With r2SCAN+U, we obtain for GaCrVO<sub>4</sub>F (No. 12) a net magnetic moment μ of 0.0 μ_B/atom. With r2SCAN+U, we obtain for MgNiO<sub>2</sub> (No. 123) a net magnetic moment μ of 0.0 μ_B/atom. Calculations on the (101) TaBeB surface (No. 12) with DFT-r2SCAN yield a surface energy of 3.5 J/m². Calculations on InCrS3 (R3c) with DFT-HSE06 yield a calculated E<sub>gap</sub> of 1.6 eV.